DFT results

formula & space group & system & method & remark & result \\
\hline
orthorhombic TiIrO4 & Cmmm & Ir-site Rh (RhIr), 1 out of 4 & GGA-PBEsol & - & electronic DOS in a window of about ±0.4 eV centered on the Fermi energy 0.362 states/eV per atom \\
rhombohedral ZrGe2Si3N8 & R-3m & - & revPBE & - & formation energy from the elements -0.40 eV per atom \\
orthorhombic PtNiAl2 & Pmn21 & - & PBE+rVV10L & doubtful: it includes the strain energy of another functional's geometry & formation energy from the elements -0.75 eV per atom \\
hexagonal ZrSiC2 & P63mc & Zr-site Bi (BiZr), 1 out of 8 & PET-MAD-S 1.6 (machine-learned potential) & - & substitution energy E_sub 4.48 eV \\
monoclinic ordered Ta0.5Nb1.5VC3 & C2/m & - & GGA-PBEsol & - & electronic DOS in a window of about ±0.4 eV centered on the Fermi energy 0.424 states/eV per atom \\
orthorhombic Na3PN2O6 & Imm2 & - & SevenNet-0 (machine-learned potential) & - & modulus of rigidity (Hill average) 6.78 GPa; VRH Young's modulus 18.25 GPa; ω_max(Γ) of the simulation cell 1284 1/cm; Poisson's ratio (Voigt–Reuss–Hill average) 0.346; longitudinal sound speed in the polycrystalline material 3.782 km/s; transverse elastic wave velocity in the polycrystal 1.834 km/s \\
orthorhombic CoNiSi4 & Fddd & neutral Co vacancy defect (VCo), supercell of 24 atoms & GGA-PBE & - & mean outward displacement of first-shell atoms from the defect site -0.080 angstrom; maximum change in position of a host atom 0.106 angstrom \\
diamond-cubic Ge & Fd-3m & (111) surface, 13.1 Å film, hydrogen-capped & GGA-PBEsol & - & calculated minimum direct band gap 0.331 eV \\
(110) tetragonal ordered Hf0.5Zr0.5O2 surface & I41/a & t_film = 3.6 Å & MACE-MPA-0 (machine-learned potential) & - & surface energy σ 0.83 J m-2 \\
Ga2AlSbAs2 & C2 & - & MACE-MPA-0 (machine-learned potential) & - & formation energy from the elements -0.30 eV per atom \\
trigonal CdHg5S6 & P31m & - & GGA-PBEsol & - & volumetric mass density 7.133 g/cm^3; mean NN distance 2.538 angstrom; lattice constant a 7.201 angstrom; lattice parameter c 6.780 angstrom; average distance from Cd to its 4 nearest neighbors 2.531 angstrom; average distance from Hg to its 4 nearest neighbors 2.548 angstrom \\
(11-20) rhombohedral Pb3Sn2SSe4 surface & R3m & t_film = 4.2 Å & HSE06 & - & calculated energy gap 1.87 eV \\
orthorhombic ordered Hf0.5Ti0.5N & Pmmn & - & PET-OMAD-S (machine-learned potential) & - & formation energy from the elements -1.93 eV per atom \\
CrCoS2Br2 & - & nanosheet & GGA-PBE & - & electron affinity χ 5.62 eV \\
(100) orthorhombic PbCdSe2 surface & Pmn21 & t_film = 8.1 Å & HSE06@PBE & - & calculated minimum direct band gap 1.839 eV \\
trigonal TiPBr & P3m1 & nanosheet, thickness of 2 layers & r2SCAN+D3(BJ)-ATM & - & calculated minimum direct band gap 1.040 eV \\